First-principles data

Task: estimate the TASK result for N on O's site with added H near the interface of amorphous HfO2 on amorphous InGa3Zn2O8 (2.3 Å into the amorphous InGa3Zn2O8 from interface 1) (remark: one site in one model; shallow levels aren't counted; the passivant doesn't stay bonded at the defect; includes a wider rearrangement of the stack; a more oxidized form may be more stable; its depth differs with its charge).
Answer: stable charge state at the a-InGa3Zn2O8 VBM 6 e and defect charge state with the Fermi level at the conduction band edge of amorphous InGa3Zn2O8 0.00 e